Relaxed structures from a DFT study of Tl on Si's site at the Frank partial of interstitial type in Si (Fd-3m)

They can include metastable forms and reference structures, such as a clean host or a free molecule. Learned potentials proposed many of the starting structures, and made any amorphous part.

The defect in the dipole's cell (Si623Tl, charge +1), relaxed in r2SCAN:
624
Lattice="20.0514 -20.3168 -0.0005 20.2121 20.3168 -0.0013 0 0 15.3992" pbc="T T T"
Si 25.356 -12.397 0.019
Si 18.649 -9.755 0.019
Si 14.119 -9.156 0.006
Si 20.899 -9.01 0.037
Si 14.135 -6.765 0.043
Si 25.564 6.794 0.033
Si 18.799 9.018 0.036
Si 25.581 9.186 -0.002
Si 21.047 9.77 0.015
Si 14.338 12.387 0.021
Si 25.37 -10.054 0.053
Si 27.656 -9.532 0.095
Si 27.649 -7.151 0.107
Si 20.924 -6.659 0.073
Si 29.909 -6.566 0.111
Si 23.205 -5.975 0.09
Si 16.371 -5.895 0.065
Si 29.938 -4.164 0.146
Si 23.249 -3.599 0.123
Si 16.385 -3.516 0.113
Si 25.545 -2.909 0.143
Si 11.8 -2.809 0.119
Si 18.666 -2.737 0.12
Si 21.043 2.75 0.115
Si 27.915 2.847 0.097
Si 23.321 3.532 0.101
Si 16.454 3.601 0.132
Si 23.332 5.914 0.056
Si 16.497 5.976 0.094
Si 9.776 6.557 0.128
Si 18.775 6.667 0.072
Si 12.041 7.138 0.113
Si 12.038 9.519 0.095
Si 14.323 10.045 0.055
Si 25.573 -0.493 0.22
Si 18.72 -0.366 0.181
Si 20.999 0.378 0.173
Si 14.166 2.893 0.162
Si 9.757 4.162 0.175
Si 14.176 0.473 0.275
Si 11.914 -0.294 0.426
Si 27.865 0.326 0.351
Si 8.296 -1.335 1.476
Si 6.008 -1.134 1.604
Si 5.949 1.127 1.661
Si 33.797 1.144 1.692
Si 31.564 1.514 1.688
Si 3.838 1.956 1.747
Si 37.798 1.983 1.744
Si 22.081 18.351 1.741
Si 19.735 -19.146 1.76
Si 17.558 -15.992 1.847
Si 6.384 -4.762 1.843
Si 8.502 -3.63 1.842
Si 35.889 -1.961 1.796
Si 33.788 -1.124 1.759
Si 22.127 16.009 1.84
Si 19.932 19.159 1.766
Si 24.115 -16.062 1.875
Si 19.754 -15.202 1.862
Si 26.441 -13.254 1.943
Si 13.099 -13.163 1.879
Si 19.754 -12.87 1.902
Si 15.28 -12.207 1.896
Si 21.989 -12.144 1.921
Si 15.281 -9.855 1.929
Si 10.809 -9.563 1.894
Si 17.509 -9.008 1.948
Si 10.856 -7.186 1.889
Si 33.349 -4.785 1.934
Si 35.635 -4.258 1.885
Si 31.215 3.774 1.879
Si 6.36 4.738 1.9
Si 33.338 4.839 1.86
Si 28.841 7.225 1.883
Si 22.196 9.032 1.942
Si 28.888 9.604 1.888
Si 24.422 9.893 1.92
Si 17.706 12.151 1.921
Si 24.43 12.25 1.887
Si 19.939 12.882 1.899
Si 26.612 13.23 1.866
Si 19.935 15.213 1.86
Si 28.739 -10.447 2.025
Si 22.011 -9.809 1.959
Si 24.287 -9.184 1.98
Si 31 -7.498 2.027
Si 24.31 -6.82 2.012
Si 17.524 -6.648 1.986
Si 26.592 -6.207 2.035
Si 12.979 -6.026 1.971
Si 19.787 -5.878 2.001
Si 12.968 -3.59 2.034
Si 19.821 -3.515 2.039
Si 15.23 -2.734 2.045
Si 24.484 2.752 2.027
Si 19.888 3.529 2.036
Si 26.739 3.618 2.016
Si 19.918 5.892 1.999
Si 26.724 6.057 1.959
Si 13.108 6.204 2.041
Si 22.18 6.67 1.978
Si 15.389 6.821 2.016
Si 8.694 7.491 2.038
Si 15.412 9.183 1.983
Si 17.685 9.815 1.958
Si 10.953 10.438 2.021
Si 13.26 13.218 1.962
Si 26.639 -3.798 2.064
Si 28.919 -3.148 2.11
Si 22.112 -2.787 2.051
Si 22.159 -0.412 2.091
Si 17.577 0.421 2.112
Si 24.441 0.353 2.13
Si 17.599 2.797 2.058
Si 10.791 3.155 2.134
Si 13.07 3.797 2.078
Si 15.308 -0.34 2.171
Si 28.856 -0.703 2.402
Si 10.874 0.719 2.426
Si 8.82 -0.065 3.34
Si 30.889 0.084 3.367
Si 5.029 -1.923 3.551
Si 7.143 1.597 3.584
Si 34.732 1.953 3.628
Si 20.75 -18.342 3.692
Si 32.552 -1.589 3.651
Si 2.872 -1.157 3.659
Si 36.874 -1.143 3.714
Si 2.837 1.156 3.671
Si 36.867 1.17 3.696
Si 18.951 18.347 3.711
Si 20.829 -16 3.784
Si 23.046 -15.264 3.803
Si 16.478 -15.216 3.782
Si 23.078 -12.95 3.843
Si 16.438 -12.895 3.818
Si 18.65 -12.093 3.832
Si 11.955 -10.216 3.822
Si 9.707 -6.533 3.804
Si 5.179 -4.211 3.759
Si 9.726 -4.144 3.789
Si 32.255 -3.881 3.827
Si 7.442 3.88 3.822
Si 29.954 4.214 3.809
Si 34.526 4.243 3.773
Si 29.98 6.595 3.811
Si 32.125 7.739 3.804
Si 25.58 9.186 3.847
Si 27.739 10.258 3.814
Si 21.051 12.111 3.827
Si 27.783 12.622 3.795
Si 16.619 12.949 3.848
Si 23.262 12.923 3.808
Si 23.224 15.244 3.77
Si 16.651 15.262 3.812
Si 18.866 16.006 3.787
Si 25.357 -12.394 3.869
Si 25.373 -10.051 3.903
Si 18.653 -9.753 3.869
Si 27.658 -9.525 3.945
Si 14.119 -9.155 3.857
Si 20.901 -9.007 3.887
Si 14.136 -6.764 3.893
Si 20.925 -6.657 3.923
Si 23.205 -5.971 3.939
Si 16.372 -5.894 3.914
Si 23.321 3.531 3.947
Si 23.332 5.912 3.904
Si 16.497 5.976 3.943
Si 18.775 6.667 3.921
Si 25.563 6.794 3.881
Si 18.799 9.018 3.886
Si 12.038 9.519 3.944
Si 21.046 9.77 3.864
Si 14.326 10.037 3.912
Si 14.344 12.375 3.884
Si 27.656 -7.143 3.957
Si 29.92 -6.563 3.966
Si 29.941 -4.164 4.006
Si 23.251 -3.595 3.973
Si 16.386 -3.515 3.962
Si 25.539 -2.887 3.994
Si 11.8 -2.809 3.969
Si 18.666 -2.737 3.967
Si 18.725 -0.366 4.023
Si 21.006 0.378 4.013
Si 21.044 2.75 3.962
Si 27.902 2.842 3.953
Si 14.166 2.893 4.011
Si 16.453 3.601 3.981
Si 9.756 4.161 4.025
Si 9.776 6.556 3.978
Si 12.04 7.138 3.963
Si 25.535 -0.464 4.098
Si 14.176 0.472 4.122
Si 27.79 0.319 4.236
Si 11.914 -0.295 4.274
Si 8.293 -1.335 5.326
Si 31.406 1.367 5.333
Si 6.004 -1.134 5.456
Si 5.94 1.127 5.515
Si 33.691 1.153 5.492
Si 19.771 -19.147 5.631
Si 35.854 -1.95 5.625
Si 33.748 -1.108 5.574
Si 3.827 1.955 5.604
Si 37.847 1.988 5.628
Si 22.093 18.348 5.602
Si 19.949 19.159 5.632
Si 24.114 -16.063 5.725
Si 17.568 -15.988 5.703
Si 19.761 -15.199 5.716
Si 13.084 -13.196 5.723
Si 15.268 -12.223 5.744
Si 10.809 -9.561 5.745
Si 10.856 -7.184 5.739
Si 6.383 -4.76 5.692
Si 35.629 -4.251 5.73
Si 8.502 -3.63 5.691
Si 31.195 3.666 5.688
Si 6.359 4.738 5.75
Si 33.313 4.795 5.699
Si 28.831 7.239 5.741
Si 28.883 9.614 5.742
Si 24.429 12.251 5.736
Si 26.611 13.232 5.714
Si 19.939 15.211 5.716
Si 22.132 16.007 5.693
Si 26.44 -13.254 5.793
Si 19.758 -12.868 5.754
Si 21.992 -12.143 5.772
Si 15.275 -9.867 5.778
Si 22.012 -9.808 5.809
Si 24.287 -9.184 5.83
Si 17.504 -9.014 5.797
Si 17.52 -6.653 5.835
Si 12.979 -6.025 5.821
Si 33.335 -4.74 5.753
Si 19.918 5.892 5.847
Si 26.718 6.059 5.81
Si 22.178 6.67 5.825
Si 22.195 9.032 5.791
Si 15.414 9.178 5.837
Si 17.687 9.813 5.81
Si 24.421 9.894 5.769
Si 17.709 12.148 5.775
Si 19.942 12.88 5.752
Si 13.253 13.25 5.797
Si 28.74 -10.446 5.873
Si 31.002 -7.499 5.877
Si 24.308 -6.821 5.861
Si 26.589 -6.206 5.883
Si 19.783 -5.881 5.85
Si 26.626 -3.797 5.911
Si 12.968 -3.59 5.884
Si 19.816 -3.518 5.888
Si 22.104 -2.788 5.899
Si 15.23 -2.734 5.894
Si 17.599 2.796 5.906
Si 24.47 2.752 5.881
Si 19.886 3.528 5.883
Si 26.726 3.62 5.866
Si 13.071 3.797 5.927
Si 13.109 6.203 5.891
Si 15.391 6.817 5.868
Si 8.693 7.492 5.887
Si 10.955 10.438 5.872
Si 28.903 -3.153 5.959
Si 22.129 -0.411 5.951
Si 15.309 -0.34 6.017
Si 17.578 0.421 5.957
Si 24.392 0.355 5.989
Si 10.792 3.154 5.983
Si 28.822 -0.71 6.233
Si 10.876 0.718 6.275
Si 8.824 -0.066 7.188
Si 30.862 0.078 7.167
Si 5.032 -1.925 7.407
Si 7.148 1.597 7.43
Si 34.659 1.948 7.439
Si 32.529 -1.587 7.479
Si 2.877 -1.158 7.52
Si 2.838 1.154 7.539
Si 36.809 1.171 7.523
Si 20.751 -18.343 7.571
Si 20.83 -16 7.638
Si 16.468 -15.222 7.63
Si 5.181 -4.214 7.611
Si 9.726 -4.142 7.639
Si 36.839 -1.143 7.551
Si 29.962 4.183 7.628
Si 34.511 4.239 7.617
Si 29.986 6.574 7.646
Si 32.123 7.729 7.649
Si 27.78 12.63 7.645
Si 23.226 15.243 7.624
Si 18.859 16.009 7.635
Si 18.925 18.352 7.557
Si 23.047 -15.264 7.654
Si 23.077 -12.95 7.694
Si 16.432 -12.901 7.665
Si 25.357 -12.396 7.719
Si 18.645 -12.096 7.681
Si 11.956 -10.224 7.669
Si 18.649 -9.756 7.719
Si 14.117 -9.159 7.705
Si 20.898 -9.01 7.736
Si 14.134 -6.767 7.742
Si 9.706 -6.53 7.653
Si 32.248 -3.879 7.671
Si 7.443 3.881 7.671
Si 25.556 6.798 7.729
Si 18.801 9.017 7.737
Si 25.577 9.19 7.697
Si 21.048 9.768 7.715
Si 27.732 10.269 7.663
Si 21.053 12.109 7.68
Si 14.338 12.391 7.721
Si 23.263 12.921 7.66
Si 16.616 12.954 7.696
Si 16.644 15.268 7.658
Si 25.372 -10.053 7.752
Si 27.657 -9.527 7.793
Si 27.653 -7.146 7.803
Si 20.921 -6.66 7.772
Si 29.916 -6.566 7.814
Si 23.2 -5.974 7.788
Si 16.369 -5.897 7.764
Si 29.935 -4.169 7.847
Si 23.241 -3.598 7.821
Si 16.383 -3.517 7.812
Si 25.526 -2.89 7.84
Si 11.8 -2.808 7.819
Si 18.662 -2.739 7.817
Si 21.035 2.75 7.813
Si 27.894 2.837 7.797
Si 23.31 3.535 7.797
Si 16.455 3.598 7.831
Si 23.326 5.916 7.755
Si 16.499 5.972 7.794
Si 9.777 6.557 7.827
Si 18.776 6.665 7.772
Si 12.041 7.136 7.812
Si 12.039 9.517 7.792
Si 14.323 10.048 7.755
Si 25.511 -0.467 7.938
Si 18.709 -0.367 7.877
Si 20.981 0.378 7.866
Si 14.167 2.892 7.861
Si 9.757 4.161 7.874
Si 14.179 0.472 7.972
Si 11.917 -0.294 8.124
Si 27.765 0.313 8.065
Si 31.383 1.376 9.124
Si 8.3 -1.335 9.177
Si 6.013 -1.135 9.307
Si 33.664 1.154 9.336
Si 33.716 -1.107 9.417
Si 5.956 1.126 9.365
Si 19.712 -19.148 9.485
Si 6.385 -4.761 9.546
Si 8.504 -3.63 9.542
Si 35.827 -1.947 9.473
Si 3.847 1.956 9.455
Si 37.767 1.979 9.48
Si 31.183 3.668 9.53
Si 33.305 4.79 9.548
Si 22.127 16.008 9.543
Si 22.075 18.35 9.452
Si 19.923 19.157 9.482
Si 24.117 -16.061 9.576
Si 17.555 -15.995 9.551
Si 19.752 -15.205 9.565
Si 26.442 -13.254 9.643
Si 13.081 -13.2 9.572
Si 19.75 -12.874 9.603
Si 15.264 -12.226 9.593
Si 21.986 -12.148 9.621
Si 15.273 -9.869 9.628
Si 10.808 -9.562 9.59
Si 17.501 -9.017 9.647
Si 10.855 -7.185 9.587
Si 33.329 -4.742 9.596
Si 35.622 -4.249 9.578
Si 6.361 4.738 9.6
Si 28.829 7.238 9.57
Si 22.196 9.031 9.643
Si 28.882 9.613 9.582
Si 24.422 9.893 9.621
Si 17.706 12.151 9.623
Si 24.431 12.25 9.588
Si 19.939 12.882 9.601
Si 13.251 13.248 9.643
Si 26.612 13.231 9.568
Si 19.934 15.213 9.563
Si 28.74 -10.448 9.721
Si 22.007 -9.813 9.658
Si 24.283 -9.189 9.679
Si 31.001 -7.506 9.721
Si 24.303 -6.826 9.709
Si 17.518 -6.655 9.685
Si 26.583 -6.214 9.73
Si 12.978 -6.026 9.67
Si 19.78 -5.883 9.7
Si 12.968 -3.59 9.734
Si 19.811 -3.52 9.738
Si 22.098 -2.791 9.749
Si 15.23 -2.735 9.745
Si 24.461 2.752 9.727
Si 19.886 3.528 9.738
Si 26.715 3.625 9.704
Si 19.918 5.891 9.7
Si 26.714 6.063 9.654
Si 13.109 6.203 9.74
Si 22.179 6.669 9.68
Si 15.39 6.818 9.714
Si 8.694 7.491 9.736
Si 15.413 9.18 9.679
Si 17.686 9.815 9.659
Si 10.955 10.433 9.719
Si 26.615 -3.808 9.753
Si 28.891 -3.166 9.796
Si 22.112 -0.414 9.796
Si 17.576 0.42 9.814
Si 24.369 0.353 9.826
Si 17.598 2.796 9.76
Si 10.792 3.155 9.833
Si 13.072 3.797 9.777
Si 15.308 -0.34 9.871
Si 28.793 -0.719 10.039
Si 10.879 0.718 10.125
Si 30.832 0.072 10.945
Si 8.829 -0.067 11.039
Si 5.032 -1.924 11.252
Si 32.496 -1.595 11.33
Si 7.155 1.596 11.283
Si 34.56 1.921 11.334
Si 20.75 -18.343 11.397
Si 2.876 -1.158 11.361
Si 36.808 -1.148 11.406
Si 2.838 1.154 11.374
Si 36.74 1.167 11.397
Si 18.902 18.352 11.41
Si 20.827 -16.001 11.485
Si 23.045 -15.265 11.503
Si 16.458 -15.234 11.48
Si 23.075 -12.952 11.543
Si 16.423 -12.909 11.515
Si 18.638 -12.103 11.531
Si 11.954 -10.218 11.516
Si 9.707 -6.534 11.503
Si 5.179 -4.213 11.46
Si 9.727 -4.144 11.489
Si 32.238 -3.891 11.516
Si 7.445 3.881 11.522
Si 29.942 4.214 11.458
Si 34.497 4.223 11.469
Si 29.976 6.597 11.484
Si 32.121 7.737 11.495
Si 25.58 9.186 11.548
Si 27.739 10.257 11.515
Si 21.051 12.111 11.528
Si 27.784 12.621 11.496
Si 23.262 12.922 11.509
Si 16.613 12.956 11.545
Si 23.224 15.243 11.471
Si 16.639 15.271 11.507
Si 18.854 16.009 11.484
Si 25.355 -12.398 11.568
Si 25.369 -10.056 11.601
Si 18.645 -9.761 11.568
Si 27.654 -9.533 11.642
Si 14.117 -9.157 11.554
Si 20.894 -9.015 11.586
Si 14.135 -6.766 11.592
Si 20.918 -6.664 11.621
Si 23.197 -5.981 11.637
Si 16.37 -5.896 11.614
Si 27.879 2.857 11.637
Si 23.331 5.913 11.607
Si 16.497 5.975 11.643
Si 18.775 6.667 11.622
Si 25.562 6.794 11.582
Si 18.799 9.018 11.586
Si 12.038 9.517 11.643
Si 21.047 9.77 11.565
Si 14.324 10.04 11.601
Si 14.339 12.379 11.562
Si 27.649 -7.154 11.651
Si 29.913 -6.583 11.657
Si 29.927 -4.19 11.678
Si 23.237 -3.606 11.671
Si 16.384 -3.516 11.663
Si 25.523 -2.905 11.687
Si 11.8 -2.809 11.669
Si 18.663 -2.738 11.669
Si 18.716 -0.367 11.732
Si 20.994 0.378 11.725
Si 21.04 2.75 11.666
Si 14.167 2.893 11.712
Si 23.318 3.532 11.652
Si 16.454 3.601 11.682
Si 9.758 4.162 11.724
Si 9.777 6.557 11.676
Si 12.041 7.136 11.662
Si 25.478 -0.485 11.764
Si 27.712 0.329 11.848
Si 14.178 0.473 11.824
Si 11.916 -0.294 11.975
Si 31.228 1.444 12.85
Si 8.298 -1.337 13.026
Si 6.01 -1.134 13.154
Si 5.95 1.126 13.211
Si 33.513 1.13 13.246
Si 19.735 -19.149 13.314
Si 35.786 -1.936 13.332
Si 33.641 -1.136 13.298
Si 3.839 1.956 13.298
Si 37.798 1.979 13.301
Si 22.081 18.348 13.294
Si 19.933 19.157 13.318
Si 24.116 -16.062 13.424
Si 17.555 -15.995 13.399
Si 19.751 -15.204 13.414
Si 13.077 -13.183 13.421
Si 15.264 -12.221 13.442
Si 10.81 -9.564 13.442
Si 10.856 -7.186 13.438
Si 6.385 -4.763 13.393
Si 33.333 -4.773 13.431
Si 35.616 -4.245 13.428
Si 8.503 -3.631 13.391
Si 31.172 3.714 13.357
Si 6.36 4.737 13.45
Si 33.307 4.81 13.392
Si 28.842 7.226 13.434
Si 28.887 9.605 13.44
Si 24.431 12.25 13.437
Si 19.938 12.882 13.45
Si 26.612 13.229 13.416
Si 19.933 15.214 13.412
Si 22.127 16.007 13.391
Si 26.44 -13.255 13.492
Si 19.751 -12.872 13.452
Si 21.987 -12.147 13.47
Si 15.274 -9.864 13.477
Si 22.008 -9.812 13.508
Si 24.284 -9.19 13.529
Si 17.503 -9.014 13.496
Si 17.52 -6.653 13.535
Si 12.979 -6.026 13.52
Si 19.918 5.892 13.549
Si 26.723 6.06 13.509
Si 22.179 6.67 13.529
Si 22.196 9.032 13.492
Si 15.412 9.182 13.531
Si 17.685 9.815 13.508
Si 24.422 9.893 13.471
Si 17.705 12.15 13.471
Si 13.252 13.225 13.483
Si 28.738 -10.449 13.572
Si 30.996 -7.505 13.575
Si 24.303 -6.827 13.559
Si 26.586 -6.223 13.58
Si 19.783 -5.882 13.551
Si 26.618 -3.817 13.604
Si 12.968 -3.59 13.584
Si 19.816 -3.518 13.589
Si 28.905 -3.183 13.624
Si 22.107 -2.79 13.602
Si 15.23 -2.734 13.595
Si 17.599 2.797 13.609
Si 24.478 2.75 13.583
Si 19.887 3.529 13.588
Si 26.733 3.622 13.567
Si 13.071 3.797 13.627
Si 13.109 6.204 13.591
Si 15.389 6.82 13.566
Si 8.693 7.49 13.586
Si 10.953 10.433 13.571
Si 28.707 -0.752 13.745
Si 22.139 -0.414 13.656
Si 15.308 -0.34 13.722
Si 17.576 0.421 13.665
Si 24.414 0.35 13.692
Si 10.792 3.155 13.684
Si 10.877 0.719 13.975
Si 8.825 -0.066 14.888
Si 5.031 -1.924 15.101
Tl 30.83 0.091 15.067
Si 7.15 1.597 15.13
Si 34.617 1.955 15.123
Si 20.752 -18.343 15.241
Si 2.876 -1.158 15.207
Si 36.823 -1.143 15.242
Si 2.838 1.154 15.221
Si 36.778 1.172 15.206
Si 18.915 18.355 15.244
Si 20.828 -16.001 15.333
Si 16.462 -15.224 15.327
Si 5.18 -4.213 15.309
Si 9.727 -4.144 15.339
Si 32.623 -1.766 15.288
Si 29.985 4.177 15.344
Si 34.498 4.246 15.313
Si 29.994 6.572 15.349
Si 27.784 12.622 15.345
Si 23.224 15.243 15.32
Si 18.855 16.011 15.332
Si 23.046 -15.264 15.352
Si 23.076 -12.951 15.393
Si 16.429 -12.9 15.363
Si 18.644 -12.097 15.38
Si 11.956 -10.218 15.369
Si 9.707 -6.534 15.353
Si 32.272 -4.01 15.391
Si 7.444 3.881 15.371
Si 32.126 7.736 15.353
Si 27.739 10.259 15.364
Si 21.051 12.111 15.377
Si 23.262 12.922 15.358
Si 16.614 12.953 15.392
Si 16.641 15.268 15.353
